* Ag₂CuIn (P3m1), (0001)-plane biaxial strain: +0.75%: PET-MAD-S 1.6 (machine-learned potential) V/N 17.6 A^3/atom
* TlGaSTe (Pm): PBE+D4 hole eff. mass (directional harmonic avg.) 0.902 m0
* wurtzite Si₀.₅Ge₀.₅ (P6₃mc), -2% [11̄00] uniaxial strain: PW91 theoretical smallest valence-to-conduction band gap at the same k-point 0.368 eV
* NiMgZn2 (P4/mmm), on the lattice of NiHgZn2: DFT (PBE) (remark: doubtful) mean Fermi speed 5.639 10⁵ m/s
* RhCo₃ (P6̄m2): DFT (PBE) V/N 12.0 A^3/atom
* SrCaPBr (P4/mmm): DFT (PBEsol) a-axis length 4.336 Å, c lattice constant 5.854 Å, D_calc 3.600 g cm⁻³, mean nearest-neighbor separation 2.927 Å
* MgCu₇O₈ (Pm): MACE-MPA-0 (machine-learned potential) V/N 11.7 A^3/atom
* SnGe₂O₆ (P1), P1 ordering, 67% unlike pairs: MACE-MPA-0 (machine-learned potential) V/N 15.7 A^3/atom